r²SCAN predicts that a substitutional Si atom in hexagonal hafnium in P6_3/mmc has a local magnetic moment on Si of 0 μB, a defect relaxation volume of -11.7 Å3 and a nearest Si–Hf separation of 3.04 Å.